First-principles data

Formula & Symmetry & Case & Theory & Remark & Result \\
\hline
TiSi₂ & No. 63 & Si randomly substituted for Ti, 6.1 defects per 100 lattice sites, i.e. 18% of the Ti sublattice & PBEsol & many defects may have changed form on relaxing & smallest nearest-neighbour separation between titanium atoms 3.18 angstrom; shortest Ti–Si distance 2.46 angstrom; smallest nearest-neighbour separation between silicon atoms 2.28 angstrom \\
Al₂Ti & No. 65 & anti-site disordering, chemical long-range order 0.74 on a scale from 0 for random to 1 for ordered & PBEsol & - & smallest nearest-neighbour separation between titanium atoms 2.67 angstrom; shortest Ti–Al distance 2.67 angstrom; smallest nearest-neighbour separation between aluminum atoms 2.67 angstrom \\